Simulation summary

r²SCAN+rVV10, from the Fermi surface run on rhombohedral Ti2CSb2 [#166] finished: mean plasma frequency = 5.69 eV
r2SCAN run on tetragonal Cu2GaBSe4 [#82] finished: D_calc = 5.63 g/cm3, signed distance to the hull of all other phases (positive above) = 36 meV atom⁻¹, cohesive energy per atom = 3.74 eV/atom
rev-vdW-DF2 run on monoclinic SrSbSeF [#12] finished: total magnetic moment per atom = 0.00 μB/atom
a learned potential, on a structure that the potential relaxed and DFT didn't run on cubic K4In13Bi10 [#217] finished: MLIP-relaxed volume (no DFT relaxation) = 35.63 Å³ per atom, ΔEf with both energy and relaxation from an ML potential instead of DFT = -0.125 eV/atom, MLP-predicted formation energy with respect to competing phases for a structure relaxed by the MLP only, without DFT = 41 meV atom⁻¹
r2SCAN run on orthorhombic RbCuO [#63] finished: r2SCAN-calculated ε_inf = 3.67
r²SCAN, of the electrons alone, at long wavelengths run on β-GaO(OH) finished: birefringence = 0.017, index of refraction = 1.908 [experiment: GaO(OH) (orthorhombic, Pnma): refractive index 1.84]
r²SCAN+rVV10 run on monoclinic NbOCl2 [#5] finished: minimum principal piezoelectric strain coefficient for a field along the polar axis = -10.1 pC/N, max. thickness-shear k² = 38.3 %, maximum e31,f = 0.95 C/m², (e31,f²/ε)_max = 11.1 GPa
r2SCAN run on hexagonal LiSrBr3 [#194] (remark: without LO-TO splitting) finished: highest phonon wavenumber at q = 0 (without LO–TO splitting) = 232 1/cm